Calculated properties

| Formula | Space group | Theory | Result |
|---|---|---|---|
| In2GaN2As | #156 | DFT-PBEsol | stiffness matrix element C33 187.5 GPa; stiffness matrix element C44 25.30 GPa; Poisson's ratio νH in the Hill approximation 0.342; empirical Vickers hardness estimate 5.001 GPa; speed of sound (longitudinal, polycrystalline) 4.664 km/s; polycrystalline shear wave velocity 2.284 km/s |
| NaAlHfO4 | I-4 | DFT-PBEsol | stiffness matrix element C33 55.89 GPa; stiffness matrix element C44 21.43 GPa; Poisson's ratio νH in the Hill approximation 0.273; speed of sound (longitudinal, polycrystalline) 3.973 km/s; polycrystalline shear wave velocity 2.220 km/s; Debye temperature from elastic constants 290.6 K |
| Ti3Nb2Pd | P4/mmm | DFT-PBEsol | stiffness matrix element C33 218.2 GPa; stiffness matrix element C44 51.74 GPa; Drude plasma energy ħω_p averaged over directions 4.811 eV; in-plane Drude plasma frequency 5.538 eV; bare c-axis plasma frequency ωp,c 2.846 eV; ⟨ρλ⟩ (orientational average) 7.654 10⁻¹⁶ Ω m² |
| Y3FeNi2 | P4/mmm | DFT-PBEsol | stiffness matrix element C33 162.0 GPa; stiffness matrix element C44 34.51 GPa; Poisson's ratio νH in the Hill approximation 0.311; speed of sound (longitudinal, polycrystalline) 4.749 km/s; polycrystalline shear wave velocity 2.487 km/s; Debye temperature from elastic constants 315.0 K |
| Hf2ZrN2 | #166 | DFT-PBEsol | stiffness matrix element C33 393.9 GPa; stiffness matrix element C44 123.4 GPa; Drude plasma energy ħω_p averaged over directions 3.136 eV; in-plane Drude plasma frequency 2.724 eV; bare c-axis plasma frequency ωp,c 3.830 eV; ⟨ρλ⟩ (orientational average) 21.21 10⁻¹⁶ Ω m² |
| SrAg2GaGe | #107 | DFT-r2SCAN | stiffness matrix element C33 106.9 GPa; stiffness matrix element C44 34.96 GPa; Poisson's ratio νH in the Hill approximation 0.296; speed of sound (longitudinal, polycrystalline) 3.980 km/s; polycrystalline shear wave velocity 2.141 km/s; Debye temperature from elastic constants 255.6 K |
| Rb3WO3F3 | #146 | DFT-PBEsol | stiffness matrix element C33 34.49 GPa; stiffness matrix element C44 16.71 GPa; Poisson's ratio νH in the Hill approximation 0.326; speed of sound (longitudinal, polycrystalline) 3.215 km/s; polycrystalline shear wave velocity 1.633 km/s; Debye temperature from elastic constants 204.6 K |
| Cs2SbO3F | I4mm | PBEsol+D3 | stiffness matrix element C33 68.03 GPa; stiffness matrix element C44 8.60 GPa; Poisson's ratio νH in the Hill approximation 0.314; speed of sound (longitudinal, polycrystalline) 3.868 km/s; polycrystalline shear wave velocity 2.014 km/s; Debye temperature from elastic constants 256.9 K |
| Ba2AuAs | #166 | DFT-PBEsol | stiffness matrix element C33 27.20 GPa; stiffness matrix element C44 22.57 GPa; Poisson's ratio νH in the Hill approximation 0.291; speed of sound (longitudinal, polycrystalline) 2.708 km/s; polycrystalline shear wave velocity 1.471 km/s; Debye temperature from elastic constants 147.9 K |
| Ag2ThBr6 | P-31m | BEEF-vdW | stiffness matrix element C33 16.42 GPa; stiffness matrix element C44 2.46 GPa; Poisson's ratio νH in the Hill approximation 0.340 |
| Sc2Ag3 | #139 | DFT-PBEsol | stiffness matrix element C33 137.5 GPa; stiffness matrix element C44 49.01 GPa; Drude plasma energy ħω_p averaged over directions 4.140 eV; in-plane Drude plasma frequency 4.196 eV; bare c-axis plasma frequency ωp,c 4.026 eV; ⟨ρλ⟩ (orientational average) 12.90 10⁻¹⁶ Ω m² |
| TiZr3S5Se3 | P3m1 | r²SCAN+rVV10 | stiffness matrix element C33 35.41 GPa; stiffness matrix element C44 6.89 GPa; Poisson's ratio νH in the Hill approximation 0.252 |